Simulation summary

compound, symmetry, functional, remark, CBM effective mass [m_e]
rhombohedral AlZn3GaSe6, No. 160, HSE06+D3(BJ), -, 0.15
AgCuCo2O4, P-6m2, PBEsol, -, 0.57
SrPbSn2O6, R3, r²SCAN+rVV10, -, 0.61
Sb4Te4I3Cl, Cm, r²SCAN+D3(BJ), -, 0.23
monoclinic Cu4Zn2Si2Se7S, No. 6, TM, -, 0.14
cubic NaSrP, No. 216, PBEsol+D3, -, 0.21
TlSe-type KInS2, -, PBEsol, -, 0.28
monoclinic Cs4AuCuAs2, No. 12, r2SCAN, -, 0.42
Rb2TeBr3Cl3, Cm, LDA, doubtful, 0.42
tetragonal FrRbK2OBr2, No. 107, SCAN+rVV10, -, 0.36
monoclinic InGa3Al2N6, No. 8, r2SCAN, -, 0.20
tetragonal Li2AlF5, No. 123, MS0, -, 0.71
tetragonal NaBeAs, No. 129, PBEsol+D3(BJ), doubtful, 0.46
monoclinic Ca2WS5, No. 5, TASK, -, 1.91
monoclinic Ca3SnPb2Se6, No. 12, LDA, doubtful: the gap is so narrow that the bands may be inverted, 0.09
K3Sc3SeS2Te3, Cm, PBEsol, doubtful, 0.63